Simulation summary

amorphous SiAlBON (18 at.% Si, 14 at.% Al, 8 at.% B, 42 at.% O and 18 at.% N)
functional: r2SCAN
remark: a learned potential made the glass
static dielectric constant ε0: 6.48

Si23.4Al6.5Zr4.5O65.6 glass
functional: r2SCAN
remark: a learned potential made the glass
static dielectric constant ε0: 5.32

amorphous Lu40Hf38Ta22 oxide
functional: r2SCAN
remark: a learned potential made the glass
static dielectric constant ε0: 16.6

Zn35.7Ge9.5O54.8 glass
functional: r2SCAN
remark: a learned potential made the glass
static dielectric constant ε0: 11.7

phosphorus-selenium-sulfur glass (15 at.% P, 25 at.% Se and 60 at.% S)
functional: r2SCAN
remark: a learned potential made the glass
static dielectric constant ε0: 6.53

Si29.2Na3.6B2.8O64.4 glass
functional: r2SCAN
remark: a learned potential made the glass
static dielectric constant ε0: 4.45

Si33.9O62.8N3.3 glass
functional: r2SCAN
remark: a learned potential made the glass
static dielectric constant ε0: 4.09

amorphous Si-Ti-O (cation ratio Si:Ti = 95:5)
functional: r2SCAN
remark: a learned potential made the glass
static dielectric constant ε0: 3.98

silicon-tellurium-selenium glass (35 at.% Si, 50 at.% Te and 15 at.% Se)
functional: r2SCAN
remark: a learned potential made the glass
static dielectric constant ε0: 8.58

Zr16.4Ti13.1Nb3.3O67.2 glass
functional: r2SCAN
remark: a learned potential made the glass
static dielectric constant ε0: 25.0

phosphorus-selenium glass (8 at.% P and 92 at.% Se)
functional: r2SCAN
remark: a learned potential made the glass
static dielectric constant ε0: 8.88

amorphous Al61Hf39 oxide
functional: r2SCAN
remark: a learned potential made the glass
static dielectric constant ε0: 12.7

amorphous Ti50Hf30La20 oxide
functional: r2SCAN
remark: a learned potential made the glass
static dielectric constant ε0: 23.6

Bi24.6Pb19.3O56.1 glass
functional: r2SCAN
remark: a learned potential made the glass
static dielectric constant ε0: 18.5

Si21.7Zn7.7P5.6O65 glass
functional: r2SCAN
remark: a learned potential made the glass
static dielectric constant ε0: 4.76

antimony-selenium glass (45 at.% Sb and 55 at.% Se)
functional: r2SCAN
remark: a learned potential made the glass
static dielectric constant ε0: 25.5

germanium-antimony-tellurium-selenium glass (28 at.% Ge, 14 at.% Sb, 34 at.% Te and 24 at.% Se)
functional: r2SCAN
remark: a learned potential made the glass
static dielectric constant ε0: 27.9

arsenic-tellurium-sulfur glass (5 at.% As, 45 at.% Te and 50 at.% S)
functional: r2SCAN
remark: a learned potential made the glass
static dielectric constant ε0: 22.1

amorphous Si68B17La15 oxide
functional: r2SCAN
remark: a learned potential made the glass
static dielectric constant ε0: 5.89

amorphous Zn64W20Ge16 oxide
functional: r2SCAN
remark: a learned potential made the glass
static dielectric constant ε0: 12.2

Hf19.1Nb12.2O68.7 glass
functional: r2SCAN
remark: a learned potential made the glass
static dielectric constant ε0: 21.7

Si25.7Na11.9B2O60.4 glass
functional: r2SCAN
remark: a learned potential made the glass
static dielectric constant ε0: 5.58

B18.6Si18.6O57.7N5 glass
functional: r2SCAN
remark: a learned potential made the glass
static dielectric constant ε0: 3.88

antimony-selenium-sulfur glass (9 at.% Sb, 75 at.% Se and 16 at.% S)
functional: r2SCAN
remark: a learned potential made the glass
static dielectric constant ε0: 9.30

Si33.8Y6.9O21.9N37.4 glass
functional: r2SCAN
remark: a learned potential made the glass
static dielectric constant ε0: 9.73

Si18.5B16.7Li1.9O63 glass
functional: r2SCAN
remark: a learned potential made the glass
static dielectric constant ε0: 4.06

amorphous Si64Ca28Al8 oxynitride with 40% N
functional: r2SCAN
remark: a learned potential made the glass
static dielectric constant ε0: 9.39

Hf25.9La10.6O55.3N8.3 glass
functional: r2SCAN
remark: a learned potential made the glass
static dielectric constant ε0: 22.8

Si13.1La12.8Hf9.6O64.5 glass
functional: r2SCAN
remark: a learned potential made the glass
static dielectric constant ε0: 13.9

silicon-sulfur glass (37 at.% Si and 63 at.% S)
functional: r2SCAN
remark: a learned potential made the glass
static dielectric constant ε0: 4.89

amorphous Si54B46 oxide
functional: r2SCAN
remark: a learned potential made the glass
static dielectric constant ε0: 3.59

B17Si12.6Ba9.9O60.6 glass
functional: r2SCAN
remark: a learned potential made the glass
static dielectric constant ε0: 7.09